First-principles data

We ran DFT-PBEsol on nickeline (NiAs) (P63/mmc) (+0.75% biaxial strain in the (0001) plane) and found that its electronic density of states near the Fermi level (within about 0.2 eV) is 0.592 states/eV per atom, its average Fermi velocity is 5.326 10⁵ m/s, its E_strain is 1.119 meV/atom and its average in-plane normal stress (+ tensile, − compressive) is 1.760 GPa. When MgCdCoAs2O8 (P1) is calculated with AM05 (remark: doubtful: the gap is so narrow that the bands may be crossed or inverted), the calculated band gap E_g is 0.04 eV.